First-principles data

r2SCAN+rVV10 predicts that the cesium neodymium silver telluride CsNd2Ag3Te5 in Cmcm, no. 63 has a nearest neighbours (Ag–Te) of 2.78 Å, a nearest neighbours (Nd–Te) of 3.13 Å and a nearest neighbours (Cs–Te) of 3.79 Å.

r2SCAN gives intermetallic ZrAuSn2 in P4/nmm, no. 129 a nearest neighbours (Au–Sn) of 2.84 Å, a nearest neighbours (Sn–Sn) of 2.99 Å and a nearest neighbours (Zr–Sn) of 3.05 Å.

r2SCAN+rVV10 gives C16H12N2 in P21/c, no. 14 a nearest neighbours (C–H) of 1.08 Å, a nearest neighbours (C–N) of 1.31 Å and a nearest neighbours (C–C) of 1.39 Å.

r2SCAN gives the barium ruthenium germanide BaRu2Ge2 in I4/mmm, no. 139 a nearest neighbours (Ru–Ge) of 2.42 Å and a nearest neighbours (Ba–Ru) of 3.54 Å.

r2SCAN gives intermetallic Ca3IrZn3 in C2/m, no. 12 a nearest neighbours (Ir–Zn) of 2.47 Å, a nearest neighbours (Zn–Zn) of 2.55 Å, a nearest neighbours (Ca–Ir) of 2.99 Å and a nearest neighbours (Ca–Zn) of 3.00 Å.

r2SCAN gives intermetallic MgMnCu4Al2 in I41/amd, no. 141 a nearest neighbours (Mn–Cu) of 2.56 Å, a nearest neighbours (Cu–Al) of 2.57 Å and a nearest neighbours (Mg–Cu) of 2.62 Å.

r2SCAN gives MnIr2Ga4 in R-3m a nearest neighbours (Ir–Ga) of 2.49 Å and a nearest neighbours (Mn–Ga) of 2.69 Å.

r2SCAN predicts that the tantalum aluminum carbide Ta5Al3C in P63/mcm, no. 193 has a nearest neighbours (Ta–C) of 2.24 Å, a nearest neighbours (Ta–Ta) of 2.66 Å and a nearest neighbours (Ta–Al) of 2.70 Å.

r2SCAN gives BaBi(SeO3)2Cl in Cmc21, no. 36 a nearest neighbours (Se–O) of 1.68 Å, a nearest neighbours (Bi–O) of 2.27 Å, a nearest neighbours (Ba–O) of 2.78 Å and a nearest neighbours (Bi–Cl) of 3.15 Å.

r2SCAN+rVV10 gives the americium iodide AmI5 in Cm, no. 8 a nearest neighbours (I–I) of 2.81 Å and a nearest neighbours (Am–I) of 3.11 Å.

r2SCAN+rVV10 gives the thallium silver zirconium chloride TlAgZrCl6 in P-31c, no. 163 a nearest neighbours (Zr–Cl) of 2.48 Å, a nearest neighbours (Ag–Cl) of 2.74 Å and a nearest neighbours (Tl–Cl) of 3.13 Å.

r2SCAN+rVV10 predicts that C21H28Cl6O3 in P1, no. 1 has a nearest neighbours (H–O) of 0.97 Å, a nearest neighbours (C–H) of 1.08 Å, a nearest neighbours (C–O) of 1.35 Å, a nearest neighbours (C–C) of 1.38 Å and a nearest neighbours (C–Cl) of 1.77 Å.

r2SCAN+rVV10 gives NaSnBrCl2 in P21/m a nearest neighbours (Sn–Cl) of 2.62 Å, a nearest neighbours (Na–Cl) of 2.74 Å and a nearest neighbours (Na–Br) of 2.81 Å.

r2SCAN+U gives BaMn(PO4)2 in P-3 a nearest neighbours (P–O) of 1.52 Å, a nearest neighbours (Mn–O) of 1.88 Å and a nearest neighbours (Ba–O) of 2.86 Å.

r2SCAN predicts that B2 FeRh in Pm-3m, no. 221 has a nearest neighbours (Fe–Rh) of 2.59 Å.

r2SCAN predicts that intermetallic SrCaPt4 in F-43m, no. 216 has a nearest neighbours (Pt–Pt) of 2.73 Å, a nearest neighbours (Ca–Pt) of 3.21 Å and a nearest neighbours (Sr–Pt) of 3.21 Å.

r2SCAN+rVV10 gives the barium samarium silver sulfide BaSmAgS3 in Cmcm, no. 63 a nearest neighbours (Ag–S) of 2.51 Å, a nearest neighbours (Sm–S) of 2.82 Å and a nearest neighbours (Ba–S) of 3.10 Å.

r2SCAN gives intermetallic Ag3Zn4 in P63/m, no. 176 a nearest neighbours (Ag–Zn) of 2.71 Å.

r2SCAN predicts that RaCuCmO2(BO3) in P4bm, no. 100 has a nearest neighbours (B–O) of 1.38 Å, a nearest neighbours (Cu–O) of 1.94 Å, a nearest neighbours (Cm–O) of 2.47 Å and a nearest neighbours (Ra–O) of 2.82 Å.

r2SCAN+rVV10 gives K5AuO2I2 in Pbam a nearest neighbours (Au–O) of 2.02 Å, a nearest neighbours (K–O) of 2.61 Å and a nearest neighbours (K–I) of 3.51 Å.

r2SCAN+rVV10 gives Fr2PoSe2 in Cmc21, no. 36 a nearest neighbours (Po–Se) of 2.68 Å and a nearest neighbours (Fr–Se) of 3.68 Å.

r2SCAN predicts that the palladium germanide Pd3Ge in I4/mcm, no. 140 has a nearest neighbours (Pd–Ge) of 2.48 Å.

r2SCAN gives intermetallic Ca3Mg2In2 in Immm, no. 71 a nearest neighbours (Mg–Mg) of 2.94 Å, a nearest neighbours (Mg–In) of 2.96 Å and a nearest neighbours (Ca–Mg) of 3.34 Å.

r2SCAN+rVV10 predicts that C18H12N2NiO4 in C2/m, no. 12 has a nearest neighbours (H–C) of 1.08 Å, a nearest neighbours (C–O) of 1.26 Å, a nearest neighbours (N–C) of 1.34 Å, a nearest neighbours (C–C) of 1.38 Å and a nearest neighbours (Ni–O) of 1.99 Å.